CoAl (space group Pm-3m), randomly placed Al vacancies, 6.1 per 100 lattice sites, or 12% of the Al sites, begun with parallel moments; LDA on PBEsol geometries (remark: not fully relaxed); Fermi-level DOS per atom 0.48 states/(eV atom)
Os2Al3 (space group I4/mmm), free-standing 1.34 nm diameter [100] nanowire, 32 atoms per repeat, as Al19Os13; PBEsol + non-self-consistent spin-orbit coupling on rescaled r2SCAN geometries (remark: functionals differ widely on its moments; its moments gain little, and may vanish with more k-points); Fermi-level DOS per atom 0.564 states/(eV atom)
zirconium disilicide (space group Cmcm, orthorhombic), unsupported nanowire of diameter 0.59 nm with its axis along [100], made, 6 atoms/cell, cell formula Zr₂Si₄; DFT-r2SCAN (remark: magnetic here, unlike the bulk, perhaps spuriously); Fermi-level DOS per atom 0.262 states/(eV atom)
nickel monoaluminide (space group Pm3̄m, cubic), randomly distributed substitutional Ti on Al sites, c = 6.1/100 per lattice site, or 12% relative to Al sites only; LDA on PBEsol geometries; Fermi-level DOS per atom 0.43 states/(eV atom)
CoSi2 (space group Fm-3m), randomly placed Sn atoms on Si sites, 12.1 per 100 lattice sites, or 18% of the Si sites; r2SCAN on PBEsol geometries; Fermi-level DOS per atom 0.34 states/(eV atom)
copper dialuminide (space group I4/mcm, tetragonal), free-standing (100) slab, 0.8 nm thick,, ordered hydrogen adsorption at 3.5 atoms/nm² on the upper face of a slab of 8 atomic planes, each side ending in Al initially 1.09 Å from the Al plane beneath; DFT-r2SCAN; N(E_F) per atom of the conductor 0.338 states/(eV atom)
ruthenium monoaluminide (space group Pm3̄m, cubic), randomly located boron interstitial defects (B_i), defect-to-lattice-site ratio 2.8:100; LDA on PBEsol geometries; Fermi-level DOS per atom 0.72 states/(eV atom)
wolfram (space group Im3̄m, cubic), randomly distributed substitutional Nb on W sites, defect-to-lattice-site ratio 6.0:100; LDA on PBEsol geometries; Fermi-level DOS per atom 0.41 states/(eV atom)
IrAl (space group Pm3̄m, cubic), randomly distributed substitutional W on Ir sites, c = 6.1/100 per lattice site, or 12% relative to Ir sites only; LDA on PBEsol geometries; Fermi-level DOS per atom 0.25 states/(eV atom)
gold (space group Fm3̄m, cubic), free-standing (111) slab, 1.19 nm thick,, 5-atomic-layer slab, ordered O adsorption on the top side at a coverage of 6.8 × 10¹⁴ atoms/cm²; PBEsol on rescaled r2SCAN geometries (remark: partly reconstructed from the ideal cut); N(E_F) per atom of the conductor 0.338 states/(eV atom)
Al3Sc (space group Pm-3m), randomly placed W atoms on Al sites, 12.0 per 100 lattice sites, or 16% of the Al sites; DFT-PBEsol; Fermi-level DOS per atom 0.47 states/(eV atom)
gold dialuminide (space group Fm3̄m, cubic), free-standing (110) slab, 0.42 nm thick,, number of atomic layers N = 2; DFT-r2SCAN; Fermi-level DOS per atom 0.317 states/(eV atom)
niobium monoarsenide (space group I4₁md, tetragonal), unsupported nanowire of diameter 1.65 nm with its axis along [100], made, 42 atoms/cell, cell formula Nb₂₁As₂₁; DFT-r2SCAN (remark: partly reconstructed from the ideal cut; magnetic here, unlike the bulk, perhaps spuriously; its moments gain little, and may vanish with more k-points); Fermi-level DOS per atom 0.436 states/(eV atom)
Ni2Si (space group Pnma), free-standing 0.47 nm diameter [100] nanowire, 8 atoms per repeat, as Ni5Si3; RPBE on rescaled r2SCAN geometries (remark: functionals differ widely on its moments); Fermi-level DOS per atom 0.996 states/(eV atom)
amorphous W54N36O10, melt-quenched; DFT-PBEsol (remark: a learned potential made the glass); DOS(E_F) 0.42 states/(eV atom)
Ta2N (space group P-3m1), free-standing 1.47 nm thick (0001) film, 9 atomic layers, both faces Ta-terminated and cut 1.26 Å above the next N layer; PBEsol + non-self-consistent spin-orbit coupling on rescaled r2SCAN geometries; Fermi-level DOS per atom 0.416 states/(eV atom)
hafnium disilicide (space group Cmcm, orthorhombic), free-standing (110) slab, 1.18 nm thick,, atomic layers: 20, termination: Si on both faces, as-cut spacing to next Si layer: 0.38 Å; PBEsol + non-self-consistent spin-orbit coupling on rescaled r2SCAN geometries; Fermi-level DOS per atom 0.299 states/(eV atom)
ditungsten nitride (space group I4₁/amd, tetragonal), free-standing (001) slab, 0.39 nm thick,, 6 atomic planes, both surfaces ending in W 0.14 Å above the adjacent N plane as cut; PBEsol + non-self-consistent spin-orbit coupling on rescaled r2SCAN geometries; Fermi-level DOS per atom 0.429 states/(eV atom)
Mo₃Al (space group Pm3̄n, cubic), unsupported nanowire of diameter 0.74 nm with its axis along [111], made, 24 atoms/cell, cell formula Al₆Mo₁₈; PBEsol + non-self-consistent spin-orbit coupling on rescaled r2SCAN geometries (remark: functionals differ widely on its moments); Fermi-level DOS per atom 0.743 states/(eV atom)
Al2Sc (space group Fd-3m), free-standing 2.4 nm thick (111) film, 21 atomic layers, both faces Al-terminated and cut 1.64 Å above the next Sc layer; DFT-r2SCAN; Fermi-level DOS per atom 0.570 states/(eV atom)
amorphous Rh₃₅Ta₆₅ (a-Rh₃₅Ta₆₅), quenched from the melt; LDA on PBEsol geometries (remark: a learned potential made the glass); DOS(E_F) 0.85 states/(eV atom)